{"compound": "Ni₂SnTi₂", "space_group": "P4₂/mnm", "method": "MACE-MPA-0 (machine-learned potential)", "remark": "without LO-TO splitting", "ω_max(Γ) [cm⁻¹]": 249}
{"compound": "Cr2AlB2", "space_group": "Cmmm", "system": "(100) surface, 4.4 Å film", "method": "r2SCAN+rVV10", "near-Fermi-level density of states (DOS, window half-width ≈ 0.2 eV) [states/eV per atom]": 0.532, "spin polarization near EF [%]": 44.02, "largest on-site spin moment [μB]": 2.450}
{"compound": "BaGeMg", "space_group": "Cmcm", "method": "HSE06", "calculated energy gap [eV]": 0.25}
{"compound": "2H epsilon-GaSe", "system": "substitutional sodium on the gallium site (site 1 of 2), 1-in-16 replacement", "method": "TM", "remark": "doubtful: it includes the strain energy of another functional's geometry", "substitution energy [eV]": 0.93}
{"compound": "HNSr (100) surface", "space_group": "I4mm", "system": "t_film = 9.4 Å", "method": "HSE06", "E_surf [J m-2]": 0.82}
{"compound": "MoP₄Ti₄W", "space_group": "P4/m", "method": "PBEsol", "calculated energy gap [eV]": 0.00}
{"compound": "Mg₃Sc₃Y (0001) surface", "space_group": "P6₃/m", "system": "t_film = 13.1 Å", "method": "r2SCAN+D3(BJ)-ATM", "E_surf [J m-2]": 1.19}
{"compound": "Cu₃P₂Y", "space_group": "C2/m", "method": "HSE06", "near-Fermi-level density of states (DOS, window half-width ≈ 0.4 eV) [states/eV per atom]": 0.184}
{"compound": "AsS₃Sc₄ (100) surface", "space_group": "I4/mmm", "system": "t_film = 13.1 Å", "method": "HSE06", "remark": "doubtful", "near-Fermi-level density of states (DOS, window half-width ≈ 0.2 eV) [states/eV per atom]": 0.448}
{"compound": "HfNbS₁₀Zr₃", "space_group": "P3m1", "system": "substitutional antimony on the sulfur site (site 7 of 10), 1-in-30 replacement", "method": "TM", "remark": "doubtful: it includes the strain energy of another functional's geometry", "substitution energy [eV]": 3.18}
{"compound": "CsF₆Pt (112̄0) surface", "space_group": "R3̄m", "system": "t_film = 4.0 Å", "method": "r2SCAN", "E_vac − EF [eV]": 8.09}
{"compound": "CaO₆S₂", "system": "substitutional sodium on the calcium site in a sheet, 1-in-4 replacement", "method": "LDA", "total magnetic moment per cell [μB]": 1, "largest on-site spin moment [μB]": 0.046}